DFT results

Ru3Nb3CN5 (P4mm) by r²SCAN → density of states within about 0.4 eV of the Fermi level 0.443 states/eV per atom, spin polarisation near the Fermi level -14.84 %, largest spin moment on one atom 0.446 μB
TaWMo2Se8 (#187), ε_biax = -1.5% in the (11-20) plane by GFN1-xTB (tight binding) → density of states within about 0.4 eV of the Fermi level 0.283 states/eV per atom
ZrSiGe2S8 (#71) by GGA-PBE → density of states within about 0.4 eV of the Fermi level 0.282 states/eV per atom
Pd3Ni5Ge2Si2 (#156) by GGA-PBEsol → density of states within about 0.4 eV of the Fermi level 0.467 states/eV per atom
Ta2VC3 (#15), +1.12% [100]/[010] shear strain by rSCAN → density of states within about 0.4 eV of the Fermi level 0.424 states/eV per atom
GeBiGaTe4 (P2) by LDA → density of states within about 0.4 eV of the Fermi level 0.293 states/eV per atom
Mo3ReS4Se4 (#6), ε_biax = -1.2% in the (001) plane by PBE+D3(BJ) → density of states within about 0.4 eV of the Fermi level 0.233 states/eV per atom, energy relative to the unstrained cell 3.635 meV/atom, mean in-plane stress, positive in tension -2.586 GPa
IrRh2Al3 (#12), ε_biax = -3.6% in the (001) plane by LDA (remark: doubtful: the average over energy may be far from the value at the Fermi level itself, and can even change the other way) → density of states within about 0.4 eV of the Fermi level 0.275 states/eV per atom
TaMo (Cmmm) by TPSS → density of states within about 0.4 eV of the Fermi level 0.776 states/eV per atom
TaSi5Ge6 (C2) by GFN1-xTB (tight binding) → density of states within about 0.4 eV of the Fermi level 0.611 states/eV per atom, shear modulus (Hill average) 23.36 GPa, Young's modulus (Hill average) 63.63 GPa, Poisson's ratio (Hill average) 0.362, longitudinal speed of sound in a polycrystal 4.869 km/s, transverse speed of sound in a polycrystal 2.264 km/s
MnFe2 (#12) by WC → density of states within about 0.4 eV of the Fermi level 1.143 states/eV per atom, largest spin moment on one atom 1.446 μB
Ca3ZrOsO7 (#107) by optB88-vdW → density of states within about 0.4 eV of the Fermi level 0.280 states/eV per atom, largest spin moment on one atom 0.013 μB
Mo2Re2S7Se (#156) by LDA → density of states within about 0.4 eV of the Fermi level 0.437 states/eV per atom
HfTi4S3Se7 (#156), ε_biax = -2.4% in the (0001) plane by r²SCAN → density of states within about 0.4 eV of the Fermi level 0.207 states/eV per atom
SbB5P6 (Amm2), on the lattice of AlB5P6 by rev-vdW-DF2 → density of states within about 0.4 eV of the Fermi level 0.292 states/eV per atom
ordered TiGe0.5Si1.5 (#13), ε_biax = +1% in the (001) plane by r²SCAN → density of states within about 0.4 eV of the Fermi level 0.342 states/eV per atom, energy relative to the unstrained cell 2.533 meV/atom, mean in-plane stress, positive in tension 2.884 GPa